DFT results

When fcc Ag Σ9 (221)[1-10] symmetrical tilt grain boundary with Te impurity (one solute atom per 0.76 nm²) is calculated with DFT-PBEsol (remark: the same calculation in r2SCAN missed its lab check), the solute binding energy at the most stable site relative to a substitutional site in bulk Ag, negative if bound is -0.34 eV.